{"compound": "NbCoGe", "space_group": "F-43m", "method": "r²SCAN", "lattice constant a [Å]": 5.670, "density [g/cm³]": 8.179, "mean distance to the nearest neighbour [Å]": 2.455, "shortest distance between two atoms [Å]": 2.455}
{"compound": "Ga2NAs", "space_group": "Pm", "method": "r²SCAN", "lattice constant a [Å]": 6.260, "lattice constant b [Å]": 3.585, "lattice constant c [Å]": 8.863}